Calculated properties

Task: estimate the PBE result for a two-dimensional structure of ordered Sb₂Se₁.₅S₁.₅.
Answer: mixing energy relative to isostructural Sb₂S₃ and Sb₂Se₃ sheets 5.894 meV atom⁻¹